{"formula": "CaPbTi2O6", "sg": "P4mm", "case": "Al substituting for Pb, 1 in 4", "xc": "PBE", "substitutional energy [eV]": -1.17}